ZnBaAsO in P-3m1 / r²SCAN / electric field gradient (EFG) Vzz at oxygen nuclei: 5.52 ×10²¹ V/m² / EFG asymmetry parameter η at the O site: 0.00 / magnitude of CQ(O): 3.41 MHz / highest O NQR frequency: 1.02 MHz
eta-carbide Mn3W3C / r²SCAN / electric field gradient (EFG) Vzz at tungsten nuclei: -12.1 ×10²¹ V/m² / EFG asymmetry parameter η at the W site: 0.96 / electric field gradient (EFG) Vzz at carbon nuclei: 0.12 ×10²¹ V/m² / EFG asymmetry parameter η at the C site: 0.00
Hf4GaC2S in P-6m2 / r²SCAN / electric field gradient (EFG) Vzz at gallium nuclei: -17.0 ×10²¹ V/m² / EFG asymmetry parameter η at the Ga site: 0.00 / magnitude of CQ(Ga): 70.2 MHz / highest Ga NQR frequency: 35.1 MHz / electric field gradient (EFG) Vzz at carbon nuclei: 0.32 ×10²¹ V/m² / EFG asymmetry parameter η at the C site: 0.00
Ni8Pd2Cu in P-1 / r²SCAN / electric field gradient (EFG) Vzz at palladium nuclei: -1.36 ×10²¹ V/m² / EFG asymmetry parameter η at the Pd site: 0.58 / magnitude of CQ(Pd): 21.7 MHz / highest Pd NQR frequency: 6.17 MHz / electric field gradient (EFG) Vzz at copper nuclei: -1.09 ×10²¹ V/m² / EFG asymmetry parameter η at the Cu site: 0.22
InAuZr6 in Pm-3 / r²SCAN / electric field gradient (EFG) Vzz at zirconium nuclei: 11.1 ×10²¹ V/m² / EFG asymmetry parameter η at the Zr site: 0.33 / magnitude of CQ(Zr): 47.3 MHz / highest Zr NQR frequency: 13.9 MHz / electric field gradient (EFG) Vzz at gold nuclei: 0.00 ×10²¹ V/m² / electric field gradient (EFG) Vzz at indium nuclei: 0.00 ×10²¹ V/m²
SrZnPBr in R-3m / r²SCAN+rVV10 / electric field gradient (EFG) Vzz at strontium nuclei: -1.07 ×10²¹ V/m² / EFG asymmetry parameter η at the Sr site: 0.00 / magnitude of CQ(Sr): 7.86 MHz / highest Sr NQR frequency: 1.31 MHz / electric field gradient (EFG) Vzz at zinc nuclei: -0.22 ×10²¹ V/m² / EFG asymmetry parameter η at the Zn site: 0.00
Ga3AgCu4Y2 in P-4m2 / r²SCAN / electric field gradient (EFG) Vzz at yttrium nuclei: 3.04 ×10²¹ V/m² / EFG asymmetry parameter η at the Y site: 0.30 / electric field gradient (EFG) Vzz at silver nuclei: -1.91 ×10²¹ V/m² / EFG asymmetry parameter η at the Ag site: 0.00
MgRhAuZn in Pmmm / r²SCAN / electric field gradient (EFG) Vzz at magnesium nuclei: 1.10 ×10²¹ V/m² / EFG asymmetry parameter η at the Mg site: 0.33 / magnitude of CQ(Mg): 5.28 MHz / highest Mg NQR frequency: 1.55 MHz / electric field gradient (EFG) Vzz at rhodium nuclei: 2.29 ×10²¹ V/m² / EFG asymmetry parameter η at the Rh site: 0.91
CrSbS3 in Pnma / r²SCAN+rVV10 / electric field gradient (EFG) Vzz at chromium nuclei: 1.24 ×10²¹ V/m² / EFG asymmetry parameter η at the Cr site: 0.98 / magnitude of CQ(Cr): 4.50 MHz / highest Cr NQR frequency: 2.58 MHz / electric field gradient (EFG) Vzz at antimony nuclei: -20.5 ×10²¹ V/m² / EFG asymmetry parameter η at the Sb site: 0.13
Na2Cu2Si4O11·2H2O in P-1 / r²SCAN+U / electric field gradient (EFG) Vzz at sodium nuclei: 0.86 ×10²¹ V/m² / EFG asymmetry parameter η at the Na site: 0.97 / magnitude of CQ(Na): 2.16 MHz / highest Na NQR frequency: 1.24 MHz / electric field gradient (EFG) Vzz at copper nuclei: -14.6 ×10²¹ V/m² / EFG asymmetry parameter η at the Cu site: 0.07
Al2SrH8 in C2/m / r²SCAN / electric field gradient (EFG) Vzz at strontium nuclei: -4.42 ×10²¹ V/m² / EFG asymmetry parameter η at the Sr site: 0.82 / magnitude of CQ(Sr): 32.6 MHz / highest Sr NQR frequency: 5.13 MHz / electric field gradient (EFG) Vzz at aluminum nuclei: 0.68 ×10²¹ V/m² / EFG asymmetry parameter η at the Al site: 0.35
NiCe2O2Se2 in P-4m2 / r²SCAN / electric field gradient (EFG) Vzz at nickel nuclei: -0.67 ×10²¹ V/m² / EFG asymmetry parameter η at the Ni site: 0.00 / magnitude of CQ(Ni): 2.61 MHz / highest Ni NQR frequency: 1.30 MHz / electric field gradient (EFG) Vzz at selenium nuclei: 9.32 ×10²¹ V/m² / EFG asymmetry parameter η at the Se site: 0.97
CaLa2Se4 in Cmcm / r²SCAN+rVV10 / electric field gradient (EFG) Vzz at calcium nuclei: 2.60 ×10²¹ V/m² / EFG asymmetry parameter η at the Ca site: 0.60 / magnitude of CQ(Ca): 2.57 MHz / highest Ca NQR frequency: 0.529 MHz / electric field gradient (EFG) Vzz at lanthanum nuclei: -3.82 ×10²¹ V/m² / EFG asymmetry parameter η at the La site: 0.34
YNp5P6 in C2/m / r²SCAN / electric field gradient (EFG) Vzz at yttrium nuclei: 0.19 ×10²¹ V/m² / EFG asymmetry parameter η at the Y site: 0.77
SrRbCl3 in Pm-3m / r²SCAN+rVV10 / electric field gradient (EFG) Vzz at rubidium nuclei: 0.00 ×10²¹ V/m² / electric field gradient (EFG) Vzz at strontium nuclei: 0.00 ×10²¹ V/m² / electric field gradient (EFG) Vzz at chlorine nuclei: 0.71 ×10²¹ V/m² / EFG asymmetry parameter η at the Cl site: 0.00 / magnitude of CQ(Cl): 1.41 MHz / highest Cl NQR frequency: 0.703 MHz
AgMnBaP in P4/nmm / r²SCAN / electric field gradient (EFG) Vzz at barium nuclei: -9.31 ×10²¹ V/m² / EFG asymmetry parameter η at the Ba site: 0.00 / magnitude of CQ(Ba): 53.1 MHz / highest Ba NQR frequency: 26.6 MHz / electric field gradient (EFG) Vzz at manganese nuclei: 1.63 ×10²¹ V/m² / EFG asymmetry parameter η at the Mn site: 0.00
Ga3MnCa3Ge2 in P-62m / r²SCAN / electric field gradient (EFG) Vzz at germanium nuclei: -15.3 ×10²¹ V/m² / EFG asymmetry parameter η at the Ge site: 0.05 / magnitude of CQ(Ge): 72.6 MHz / highest Ge NQR frequency: 12.1 MHz
CeVO4Cl in C2/m / r²SCAN / electric field gradient (EFG) Vzz at chlorine nuclei: -4.57 ×10²¹ V/m² / EFG asymmetry parameter η at the Cl site: 0.98 / magnitude of CQ(Cl): 9.02 MHz / highest Cl NQR frequency: 5.19 MHz
Ag2NaSbBr8 in P2/m / r²SCAN+rVV10 / electric field gradient (EFG) Vzz at sodium nuclei: -0.33 ×10²¹ V/m² / EFG asymmetry parameter η at the Na site: 0.47 / magnitude of CQ(Na): 0.823 MHz / highest Na NQR frequency: 0.426 MHz / electric field gradient (EFG) Vzz at silver nuclei: 1.58 ×10²¹ V/m² / EFG asymmetry parameter η at the Ag site: 0.92
Sn3Ga3Sc2 in Pmmm / r²SCAN / electric field gradient (EFG) Vzz at scandium nuclei: -0.38 ×10²¹ V/m² / EFG asymmetry parameter η at the Sc site: 0.74 / magnitude of CQ(Sc): 2.02 MHz / highest Sc NQR frequency: 0.407 MHz
C5H6BrNO4S in P21/c / r²SCAN+rVV10 / electric field gradient (EFG) Vzz at nitrogen nuclei: -3.00 ×10²¹ V/m² / EFG asymmetry parameter η at the N site: 0.07 / magnitude of CQ(N): 1.48 MHz / highest N NQR frequency: 1.14 MHz / electric field gradient (EFG) Vzz at sulfur nuclei: -1.35 ×10²¹ V/m² / EFG asymmetry parameter η at the S site: 0.37
CuNb in Cmcm / r²SCAN / electric field gradient (EFG) Vzz at niobium nuclei: 11.4 ×10²¹ V/m² / EFG asymmetry parameter η at the Nb site: 0.20 / magnitude of CQ(Nb): 88.4 MHz / highest Nb NQR frequency: 14.7 MHz / electric field gradient (EFG) Vzz at copper nuclei: 1.37 ×10²¹ V/m² / EFG asymmetry parameter η at the Cu site: 0.02
AuAgCs4Sb2 in C2/m / r²SCAN+rVV10 / electric field gradient (EFG) Vzz at cesium nuclei: -4.70 ×10²¹ V/m² / EFG asymmetry parameter η at the Cs site: 0.18 / magnitude of CQ(Cs): 0.389 MHz / highest Cs NQR frequency: 0.083 MHz / electric field gradient (EFG) Vzz at silver nuclei: -21.3 ×10²¹ V/m² / EFG asymmetry parameter η at the Ag site: 0.07
FeCs3O4 in Imm2 / r²SCAN+U / electric field gradient (EFG) Vzz at iron nuclei: -10.2 ×10²¹ V/m² / EFG asymmetry parameter η at the Fe site: 0.71